{"compound": "As5AlN3P3", "space_group": "P3m1", "method": "PET-OMat-S (machine-learned potential)", "remark": "without LO-TO splitting", "maximum zone-center phonon frequency (no LO-TO splitting) [cm-1]": 650}
{"compound": "bromine(I) chloride (BrCl)", "space_group": "Cmcm", "method": "r2SCAN+D3(BJ)", "remark": "doubtful: it relaxed to a cell whose proportions differ from the given one's by over 8%; without LO-TO splitting", "maximum zone-center phonon frequency (no LO-TO splitting) [cm-1]": 279}
{"compound": "WMoNiAl", "space_group": "F-43m", "system": "on the lattice of TaMoNiAl", "method": "r²SCAN", "remark": "without LO-TO splitting", "maximum zone-center phonon frequency (no LO-TO splitting) [cm-1]": 298}
{"compound": "PbSi3CGe3", "space_group": "Amm2", "system": "(010)-plane biaxial strain: +1.5%", "method": "HSE", "remark": "without LO-TO splitting", "maximum zone-center phonon frequency (no LO-TO splitting) [cm-1]": 631}
{"compound": "Ca3AsBrCl2", "space_group": "P4/mmm", "method": "HSE", "remark": "without LO-TO splitting", "maximum zone-center phonon frequency (no LO-TO splitting) [cm-1]": 245}
{"compound": "nickel cobalt antimonide (Ni6CoSb)", "space_group": "P-6m2", "method": "SevenNet-l3i5 (machine-learned potential)", "remark": "without LO-TO splitting", "maximum zone-center phonon frequency (no LO-TO splitting) [cm-1]": 280}
{"compound": "K2HgSiSe4", "space_group": "I-42m", "system": "-2.4% axial strain in the [001] direction", "method": "GGA-PBEsol", "remark": "without LO-TO splitting", "maximum zone-center phonon frequency (no LO-TO splitting) [cm-1]": 390}
{"compound": "Sn3Si2", "space_group": "Imm2", "method": "HSE", "remark": "without LO-TO splitting", "maximum zone-center phonon frequency (no LO-TO splitting) [cm-1]": 400}